According to rev-vdW-DF2, HfZr₂S₃Se₃ [No. 146] has a directionally averaged hole effective mass (harmonic mean) of 0.294 m₀.